formula & case & theory & lower of the two F vibrational frequencies perpendicular to the path (host atoms fixed) [1/cm] & F local vibrational mode (LVM) frequency, higher of two normal to the migration path, host frozen [1/cm] \\
\hline
transition-state structure for F diffusing into the Ru(10$\bar{1}$0) slab & 1.4 F/nm², most stable subsurface site at depth ≤ 2.15 Å ↔ most stable site at depth 2.15–4.3 Å & rev-vdW-DF2 & 518 & 588 \\